According to DFT-PBEsol, Ta2NbW3C3 (space group P3m1) has a bulk modulus of 296 GPa.
According to PET-OMAD-S (machine-learned potential), ScSi2TaO8 (space group I-4m2) has an elastic constant C44 of 107.3 GPa, a Poisson's ratio (Hill average) of 0.292, a longitudinal speed of sound in a polycrystal of 8.167 km/s, a transverse speed of sound in a polycrystal of 4.429 km/s and an elastic Debye temperature of 674.8 K.